First-principles data

## Mg2RuPtCu4 (I4/mmm)
DFT-LDA results
remark: doubtful: it includes the strain energy of another functional's geometry
E_form: -0.08 eV/atom

## Sb2SnSe5 (P1, triclinic), under biaxial strain of -0.8% in the (001) plane
SevenNet-l3i5+D3(BJ) (machine-learned potential) results
remark: without LO-TO splitting
highest optical phonon frequency at Γ: 232 cm-1

## SrPdF6 (R-3, rhombohedral)
GGA-PBEsol results
remark: doubtful
effective mass of electrons: 3.15 m₀

## BaRh6Si4 (P-6m2, hexagonal)
GGA-PBEsol results
c33: 288.4 GPa
c44: 101.4 GPa
VRH Poisson's ratio: 0.302
longitudinal sound speed in the polycrystalline material: 5.936 km/s
isotropic aggregate V_S: 3.159 km/s
Debye characteristic temperature from elastic data: 427.6 K

## c-Zr3N4 (I-43d), +0.5% biaxial strain in the (110) plane
HSE results
computed band gap: 1.54 eV
expt.: unstrained Zr3N4 (cubic Th3P4 type, I-43d): band gap 1.6 eV (direct; spectroscopy combined with theory, soft X-ray spectroscopy)

## ilmenite NiTiO3 (R-3), -0.5% uniaxial strain along [0001]
B3LYP results
remark: not the ground state; doubtful: the step to a band edge, which was taken from another method's bands, may not hold here
computed band gap: 4.21 eV

## BaCa2Ta2O8 (R3m, rhombohedral)
r²SCAN results
ρ_calc: 5.763 g/cc
nearest-neighbor distance averaged over all atoms: 1.964 angstrom
lattice parameter a: 5.980 angstrom
cell length c: 19.74 angstrom
avg. distance from Ba to its 4 NNs: 2.511 angstrom
avg. distance from Ca to its 4 NNs: 2.450 angstrom

## ZnInGaZrN4 (Pm, monoclinic)
GGA-PBEsol results
volume: 13.4 Å^3/atom

## Ca2Pt3Au (R-3m)
GGA-PBEsol results
lowest q = 0 optical phonon frequency ν_opt (minus sign if imaginary): 54.37 cm-1

## Na2AsPS4 (P1)
GGA-PBEsol results
isotropic aggregate V_S: 1.855 km/s
Debye characteristic temperature from elastic data: 218.0 K

## La6Ti3O2 (I4/mmm, tetragonal)
GGA-PBEsol results
volume: 24.6 Å^3/atom

## Ti3Ru4Cu (Pmmm)
r²SCAN results
computed band gap: 0.00 eV

## Mg2NiGa3 (Pmm2, orthorhombic)
rMS-RPBEl results
density of states within about 0.2 eV of the Fermi energy: 0.338 states/eV per atom

## Sc2HfCdC (P4/mmm, tetragonal)
DFT-LDA results
E_form: -0.51 eV/atom

## Ba2AlNi3Ge4 (C222)
GGA-PBEsol results
avg. distance from Ni to its 4 NNs: 2.382 angstrom

## Zn5S4Se (R3m, rhombohedral)
Stillinger-Weber (force field) results
volume: 20.4 Å^3/atom

## Rh5Al3 (Cmmm, orthorhombic)
HSE results
lowest q = 0 optical phonon frequency ν_opt (minus sign if imaginary): 29.15 cm-1

## Ti4AlAg3 (I4/mmm, tetragonal)
EAM (force field) results
modulus of rigidity (Hill average): 26.38 GPa
Hill-averaged Young's modulus: 72.83 GPa
highest Gamma-point phonon wavenumber of the calculated cell: 272.2 cm-1
mixing enthalpy with respect to P4/mmm TiAl and P4/mmm TiAg: -9.058 meV atom⁻¹
VRH Poisson's ratio: 0.381
longitudinal sound speed in the polycrystalline material: 4.643 km/s

## Ga7NAs6 (I-4m2, tetragonal)
GFN1-xTB (tight binding) results
lowest q = 0 optical phonon frequency ν_opt (minus sign if imaginary): 39.74 cm-1

## Sn3GeSi6 (R3m, rhombohedral), [0001]–[11-20] shear strain: +3.38%
HSE results
computed smallest valence-to-conduction band gap at the same k-point: 0.407 eV

## barium hexafluorostannate (R-3m, rhombohedral)
HSE results
computed band gap: 7.55 eV

## Ag7Pt (Fm-3m), on the lattice of Rh7Pt
GGA-PBEsol results
density of states within about 0.2 eV of the Fermi energy: 0.229 states/eV per atom

## Eu2O2Se (P-3m1, trigonal)
r²SCAN results
density of states within about 0.2 eV of the Fermi energy: 0.858 states/eV per atom
spin polarisation of the electronic states near the Fermi level: 94.20 %
max. atomic spin moment m_s: 6.150 μB

## NaLiTa2S4 (P-3m1, trigonal), (0001)-plane biaxial strain: -1.5%, cell clamped out of plane
HSE results
computed band gap: 1.09 eV

## InGeTe2 (R-3m, rhombohedral), under biaxial strain of -1.5% in the (0001) plane
rev-vdW-DF2 results
remark: without LO-TO splitting
highest optical phonon frequency at Γ: 145 cm-1

## YSc2In3N6 (P3m1, trigonal)
PET-OMat-S (machine-learned potential) results
remark: without LO-TO splitting
highest optical phonon frequency at Γ: 593 cm-1

## Sb4AlNAs4 (I-4, tetragonal)
HSE results
volume: 24.5 Å^3/atom

## HgZn3SeTe3 (R3m, rhombohedral), pressure: 1 GPa
GGA-PBEsol results
volume: 27.5 Å^3/atom

## stannite copper zinc tin selenide
GGA-PBEsol results
lowest q = 0 optical phonon frequency ν_opt (minus sign if imaginary): 56.18 cm-1

## GaAlNP (P3m1)
DFT-LDA results
c44: 50.54 GPa
VRH Poisson's ratio: 0.295
hardness (Vickers, empirical estimate): 7.977 GPa
longitudinal sound speed in the polycrystalline material: 6.860 km/s
isotropic aggregate V_S: 3.696 km/s
Debye characteristic temperature from elastic data: 495.8 K

## KMnSe2 (I-4m2, tetragonal)
HISS results
remark: doubtful: it relaxed to a cell whose proportions differ from the given one's by over 8%
volume: 27.6 Å^3/atom

## Ta2ZrSi6 (C222)
PET-OMat-S (machine-learned potential) results
lowest q = 0 optical phonon frequency ν_opt (minus sign if imaginary): 104.3 cm-1